We ran r2SCAN on Bi2AuPd2 [#71] and found that its volume per atom is 21.1 Å³ per atom.
When Ga3IrRh2Ti3 [#189] is calculated with r2SCAN, the number of electrons in occupied 3d states per Ti atom is 2.8, the mean energy of the filled titanium 3d states measured from the Fermi level is -2.38 eV, the number of electrons in occupied 4d states per Rh atom is 8.3, the mean energy of the filled rhodium 4d states measured from the Fermi level is -3.13 eV, the number of electrons in occupied 5d states per Ir atom is 7.9 and the mean energy of the filled iridium 5d states measured from the Fermi level is -3.73 eV.
We ran r2SCAN on V4TaSb4 [#87] and found that its density of states at the Fermi level is 0.41 per eV per atom.
We ran r2SCAN on ordered Mg0.5Zn0.5Al2 [#36] and found that its C11 is 110 GPa, its C12 is 59.5 GPa, its C13 is 65.5 GPa, its C22 is 105 GPa, its C23 is 60.5 GPa and its C33 is 108 GPa.
We ran r2SCAN+rVV10 on Rb4P2Se9 [C2/c] and found that its energy separation between the two highest valence bands is 0.00 eV.
We ran r2SCAN+rVV10 on Th4OsRhTe2 [P2/m] and found that its nearest-neighbour bond length d(Th–Os) is 2.83 Å, its nearest-neighbour bond length d(Th–Rh) is 2.87 Å and its nearest-neighbour bond length d(Th–Te) is 3.31 Å.
When PtPd3Sr2Si4 [#115] is calculated with r2SCAN, the L* value is 84, the CIELAB a* is 0.00, the colour coordinate b* is 14 and the C*ab is 14.
We ran HSE06 on Ba8As5H [#82] and found that its calculated band gap is 1.82 eV.
We ran r2SCAN on Ba6Cu3N5 [P42mc] and found that its average Bader volume of Ba is 27.8 Å3, its average Bader volume of Cu is 19.1 Å3 and its average Bader volume of N is 18.2 Å3.
We ran r2SCAN on Ga9Pt3Y2 [#15] and found that its partial DOS of Y 4d states at EF per eV and Y atom is 0.75, its partial DOS of Pt 5d states at EF per eV and Pt atom is 0.40, its partial DOS of Ga 4s states at EF per eV and Ga atom is 0.16 and its partial DOS of Ga 4p states at EF per eV and Ga atom is 0.18.
We ran r2SCAN on Mg3Au4Al7 [C2/m] and found that its volume per atom is 17.8 Å³ per atom.
When VTi3Ge2C2 [#156] is calculated with r2SCAN, the average Bader volume of Ti is 9.2 Å3, the average Bader volume of V is 9.2 Å3, the average Bader volume of Ge is 20.6 Å3 and the average Bader volume of C is 12.5 Å3.